Simulation summary

tetragonal Mg3Zr4 (space group I4/mmm, no. 139), (101) surface, d_slab = 9.1 Å / r²SCAN / average DOS within approximately ±0.2 eV of the Fermi level 1.025 states/eV per atom
Sc4Pd2CuIn (space group R-3m), (10-10) surface, 6.8 Å film / GGA-PBEsol / average DOS within approximately ±0.2 eV of the Fermi level 0.775 states/eV per atom
Sc4Pt2AgZn (space group R-3m) / HSE / average DOS within approximately ±0.2 eV of the Fermi level 0.464 states/eV per atom
tetragonal CaRuIrSi2 (space group I-4m2, no. 119), (100) surface, d_slab = 4.1 Å / rev-vdW-DF2 / average DOS within approximately ±0.2 eV of the Fermi level 0.679 states/eV per atom
Pt2Te (space group P63/mmc), (0001) surface, 17.4 Å film / r²SCAN / average DOS within approximately ±0.2 eV of the Fermi level 0.354 states/eV per atom
HfTaAg (space group P4/nmm), (101) surface, 12.8 Å film / HSE / average DOS within approximately ±0.2 eV of the Fermi level 0.725 states/eV per atom
tetragonal Mg5NiZn4 (space group P4/mmm, no. 123), (110) surface, d_slab = 9.0 Å / MS-PBEl / average DOS within approximately ±0.2 eV of the Fermi level 0.386 states/eV per atom
monoclinic La2FeCoCGe2 (space group Cm, no. 8), (010) surface, d_slab = 8.0 Å / r²SCAN / average DOS within approximately ±0.2 eV of the Fermi level 0.764 states/eV per atom